First-principles data

r²SCAN, Reuss's bound at 300 K predicts that AuBiNa2 (Cmcm) has a bulk modulus in the Reuss approximation at room temperature from the r2SCAN meta-GGA of 22 GPa.
r²SCAN+rVV10 gives cesium tetrachloroaluminate (I4_1/a) a crystallographic density Dx of 2.57 g/cm^3, a formation energy with respect to competing phases of 28 meV/atom and an atomization energy per atom of 3.74 eV/atom.